First-principles data

ordered Ge2.5Si0.5N4 (space group R-3m), -1.2% uniaxial strain along [1-100]
functional: DFT (LDA)
average electron effective mass: 0.36 m_e

ordered Al0.625In0.125Ga0.25Sb0.25As0.75 (space group Pm), +2% uniaxial strain along [010]
functional: r2SCAN+rVV10
remark: doubtful
average electron effective mass: 0.12 m_e

elpasolite BiNaCs2F6, on the lattice of Cs2NaYF6
functional: DFT-PBE
average electron effective mass: 8.77 m_e

ordered ZnSn0.5Ge0.5N2 (space group Pc), -1.5% biaxial strain in the (010) plane, other dimensions held
functional: PBE+D3
average electron effective mass: 0.12 m_e

Ga3Fe (space group P42/mnm), +2.4% biaxial strain in the (001) plane
functional: LAK
average electron effective mass: 1.08 m_e

In3GaN4 (space group P3m1)
functional: DFT-r2SCAN
remark: doubtful: the gap is so narrow that the bands may be inverted
average electron effective mass: 0.04 m_e

AlAgO2 (space group P63/mmc), +0.5% biaxial strain in the (0001) plane
functional: PBEsol+D3(BJ)
average electron effective mass: 0.50 m_e

ScSi2NbO8 (space group I-4m2)
functional: DFT-PBE
average electron effective mass: 2.03 m_e

y-Y2Si2O7, -2% uniaxial strain along [100]
functional: DFT-PBEsol
average electron effective mass: 0.48 m_e

Li2Mg2NP (space group R3m)
functional: DFT (LDA)
average electron effective mass: 0.19 m_e

BaSr2O3 (space group P-3m1)
functional: DFT-PBEsol
average electron effective mass: 0.52 m_e

ordered LiTa0.5Nb0.5O3 (space group R-3)
functional: DFT-PBE
average electron effective mass: 0.64 m_e

akimotoite (MgSiO3) (space group R-3), -1% biaxial strain in the (0001) plane
functional: DFT-PBEsol
average electron effective mass: 0.39 m_e

ordered CsTa0.5Nb0.5O3 (space group P4/mmm)
functional: DFT-PBEsol
remark: doubtful
average electron effective mass: 0.40 m_e

Ga3YN4 (space group Pc), on the lattice of InGa3N4
functional: GLLB-SC
average electron effective mass: 0.24 m_e

GeO (space group Cmce)
functional: DFT (LDA)
average electron effective mass: 0.34 m_e

HgGaAlO4 (space group R3m)
functional: DFT-PBEsol
average electron effective mass: 0.18 m_e

GaB2N3 (space group C2/m)
functional: DFT (LDA)
average electron effective mass: 0.55 m_e

GaB3N3As (space group Pmm2)
functional: revPBE+D3(BJ)
average electron effective mass: 0.58 m_e

Cr3WO12 (space group Pm)
functional: vdW-DF-cx
average electron effective mass: 1.76 m_e

HfSSe (space group P3m1)
functional: rev-vdW-DF2
average electron effective mass: 0.51 m_e

Zr2LaKO6 (space group Pmm2)
functional: DFT-PBEsol
remark: doubtful
average electron effective mass: 0.69 m_e

WTiO5 (space group I4mm)
functional: DFT-PBE
remark: doubtful
average electron effective mass: 0.39 m_e

Cu7AgO4 (space group P2/m), +1.5% biaxial strain in the (010) plane
functional: DFT-PBEsol
remark: doubtful: the k-points may have missed a band edge, or a crossing of bands
average electron effective mass: 1.07 m_e